DFT results

According to r²SCAN+U, K4CaMn3F12 in Im-3m has an electrons per atom (filled shells, K 3p) of 6.0, a band centre from the valence band top (filled shells, K 3p) of -13.01 eV, an electrons per atom (filled shells, Mn 3d) of 5.1, a band centre from the valence band top (filled shells, Mn 3d) of -1.75 eV, an electrons per atom (filled shells, F 2p) of 5.8 and a band centre from the valence band top (filled shells, F 2p) of -4.31 eV.
At the r2SCAN level, Ca3P6O6N8 in P-3, #147 shows an electrons per atom (filled shells, P 3p) of 1.4, a band centre from the valence band top (filled shells, P 3p) of -6.72 eV, an electrons per atom (filled shells, O 2p) of 5.1, a band centre from the valence band top (filled shells, O 2p) of -3.59 eV, an electrons per atom (filled shells, N 2p) of 4.5 and a band centre from the valence band top (filled shells, N 2p) of -3.79 eV.
At the r2SCAN level, Cu2ScY in Amm2, #38 shows an electrons per atom (filled shells, Y 4d) of 2.3, a band centre from the Fermi level (filled shells, Y 4d) of -2.00 eV, an electrons per atom (filled shells, Sc 3d) of 1.8, a band centre from the Fermi level (filled shells, Sc 3d) of -1.64 eV, an electrons per atom (filled shells, Cu 3d) of 9.7 and a band centre from the Fermi level (filled shells, Cu 3d) of -3.48 eV.
According to r²SCAN+U, HfNi2GeO6 in R3, #146 has an electrons per atom (filled shells, Ni 3d) of 8.2, a band centre from the valence band top (filled shells, Ni 3d) of -2.61 eV, an electrons per atom (filled shells, Hf 5d) of 1.7, a band centre from the valence band top (filled shells, Hf 5d) of -4.05 eV, an electrons per atom (filled shells, Ge 4s) of 0.6 and a band centre from the valence band top (filled shells, Ge 4s) of -7.97 eV.
According to r2SCAN, EuB2H6 in C2/m, #12 has an electrons per atom (filled shells, H 1s) of 0.9 and a band centre from the valence band top (filled shells, H 1s) of -6.55 eV.
According to r2SCAN, CuPt7Pd2Sb2 in Cmmm, #65 has an electrons per atom (filled shells, Pd 4d) of 9.3, a band centre from the Fermi level (filled shells, Pd 4d) of -3.18 eV, an electrons per atom (filled shells, Pt 5d) of 9.0, a band centre from the Fermi level (filled shells, Pt 5d) of -3.27 eV, an electrons per atom (filled shells, Cu 3d) of 9.7 and a band centre from the Fermi level (filled shells, Cu 3d) of -2.19 eV.
At the r2SCAN level, Rh3Y2La in P-3m1, #164 shows an electrons per atom (filled shells, La 5d) of 2.2, a band centre from the Fermi level (filled shells, La 5d) of -2.60 eV, an electrons per atom (filled shells, La 4f) of 0.2, a band centre from the Fermi level (filled shells, La 4f) of -1.99 eV, an electrons per atom (filled shells, Y 4d) of 1.9 and a band centre from the Fermi level (filled shells, Y 4d) of -2.42 eV.
According to r2SCAN, AlRuMnMo in F-43m, #216 has an electrons per atom (filled shells, Al 3p) of 2.4 and a band centre from the Fermi level (filled shells, Al 3p) of -3.81 eV.
At the r²SCAN+rVV10 level, K5AuO2I2 in Pbam shows an electrons per atom (filled shells, I 5p) of 5.7 and a band centre from the valence band top (filled shells, I 5p) of -3.28 eV.
According to r2SCAN, ScRh2Si3 in I4/mmm has an electrons per atom (filled shells, Sc 3d) of 1.7, a band centre from the Fermi level (filled shells, Sc 3d) of -2.04 eV, an electrons per atom (filled shells, Rh 4d) of 8.4, a band centre from the Fermi level (filled shells, Rh 4d) of -3.45 eV, an electrons per atom (filled shells, Si 3p) of 2.8 and a band centre from the Fermi level (filled shells, Si 3p) of -3.81 eV.
At the r2SCAN level, Ag2Zn4Al3 in P3m1 shows an electrons per atom (filled shells, Ag 4d) of 9.8, a band centre from the Fermi level (filled shells, Ag 4d) of -5.59 eV, an electrons per atom (filled shells, Zn 3d) of 10, a band centre from the Fermi level (filled shells, Zn 3d) of -7.91 eV, an electrons per atom (filled shells, Al 3p) of 2.6 and a band centre from the Fermi level (filled shells, Al 3p) of -4.49 eV.
According to r²SCAN+U+rVV10, CuK3Cl5 in I422, #97 has an electrons per atom (filled shells, K 3p) of 6.0, a band centre from the valence band top (filled shells, K 3p) of -11.48 eV, an electrons per atom (filled shells, Cu 3d) of 9.3, a band centre from the valence band top (filled shells, Cu 3d) of -3.52 eV, an electrons per atom (filled shells, Cl 3p) of 5.7 and a band centre from the valence band top (filled shells, Cl 3p) of -1.36 eV.
According to r2SCAN, BaSnO3 in C2/c has an electrons per atom (filled shells, Ba 5p) of 5.9, a band centre from the valence band top (filled shells, Ba 5p) of -10.46 eV, an electrons per atom (filled shells, Sn 5s) of 0.7, a band centre from the valence band top (filled shells, Sn 5s) of -5.98 eV, an electrons per atom (filled shells, Sn 5p) of 0.9 and a band centre from the valence band top (filled shells, Sn 5p) of -3.35 eV.
At the r2SCAN level, PtY4PSe2 in P2/m, #10 shows an electrons per atom (filled shells, Se 4p) of 4.7 and a band centre from the Fermi level (filled shells, Se 4p) of -4.43 eV.
According to r2SCAN, Ga2Ru3Nb in P4/mmm, #123 has an electrons per atom (filled shells, Nb 4d) of 3.9, a band centre from the Fermi level (filled shells, Nb 4d) of -3.53 eV, an electrons per atom (filled shells, Ru 4d) of 7.4, a band centre from the Fermi level (filled shells, Ru 4d) of -2.56 eV, an electrons per atom (filled shells, Ga 4s) of 1.0 and a band centre from the Fermi level (filled shells, Ga 4s) of -7.53 eV.
At the r2SCAN level, tetragonal RhTi shows an electrons per atom (filled shells, Ti 3d) of 2.7, a band centre from the Fermi level (filled shells, Ti 3d) of -2.58 eV, an electrons per atom (filled shells, Rh 4d) of 8.3 and a band centre from the Fermi level (filled shells, Rh 4d) of -3.45 eV.
According to r2SCAN, AuRb2Cs4O in Cm, #8 has an electrons per atom (filled shells, Cs 5p) of 5.9, a band centre from the Fermi level (filled shells, Cs 5p) of -10.37 eV, an electrons per atom (filled shells, Rb 4p) of 6.0, a band centre from the Fermi level (filled shells, Rb 4p) of -13.59 eV, an electrons per atom (filled shells, Au 5d) of 9.9 and a band centre from the Fermi level (filled shells, Au 5d) of -4.06 eV.
At the r2SCAN level, CeBa2K3O6 in C2/m, #12 shows an electrons per atom (filled shells, Ce 4f) of 0.9, a band centre from the Fermi level (filled shells, Ce 4f) of -0.57 eV, an electrons per atom (filled shells, O 2p) of 5.0 and a band centre from the Fermi level (filled shells, O 2p) of -0.92 eV.
According to r2SCAN, Ru2TiIn in P4/mmm has an electrons per atom (filled shells, Ru 4d) of 7.5, a band centre from the Fermi level (filled shells, Ru 4d) of -1.95 eV, an electrons per atom (filled shells, Ti 3d) of 2.7, a band centre from the Fermi level (filled shells, Ti 3d) of -2.11 eV, an electrons per atom (filled shells, In 5s) of 1.0 and a band centre from the Fermi level (filled shells, In 5s) of -6.34 eV.
According to r2SCAN, Ga2V3N in P4_132, #213 has an electrons per atom (filled shells, N 2p) of 4.1 and a band centre from the Fermi level (filled shells, N 2p) of -5.85 eV.
At the r2SCAN level, Y2Ir4GeSi3 in P-4m2 shows an electrons per atom (filled shells, Ge 4p) of 2.8, a band centre from the Fermi level (filled shells, Ge 4p) of -4.34 eV, an electrons per atom (filled shells, Si 3p) of 2.8 and a band centre from the Fermi level (filled shells, Si 3p) of -4.35 eV.
According to r2SCAN, CaLaRh4In2 in P-6m2 has an electrons per atom (filled shells, La 5d) of 2.1, a band centre from the Fermi level (filled shells, La 5d) of -2.46 eV, an electrons per atom (filled shells, La 4f) of 0.3, a band centre from the Fermi level (filled shells, La 4f) of -1.49 eV, an electrons per atom (filled shells, Rh 4d) of 8.5 and a band centre from the Fermi level (filled shells, Rh 4d) of -1.79 eV.
At the r2SCAN level, Sn4Pt2Cr in R-3m, #166 shows an electrons per atom (filled shells, Cr 3d) of 5.0, a band centre from the Fermi level (filled shells, Cr 3d) of -1.75 eV, an electrons per atom (filled shells, Pt 5d) of 9.0, a band centre from the Fermi level (filled shells, Pt 5d) of -3.96 eV, an electrons per atom (filled shells, Sn 5s) of 1.5 and a band centre from the Fermi level (filled shells, Sn 5s) of -7.51 eV.
At the r2SCAN level, AcAlSeO6 in P312 shows an electrons per atom (filled shells, Se 4p) of 1.5, a band centre from the valence band top (filled shells, Se 4p) of -5.88 eV, an electrons per atom (filled shells, O 2p) of 4.9 and a band centre from the valence band top (filled shells, O 2p) of -2.16 eV.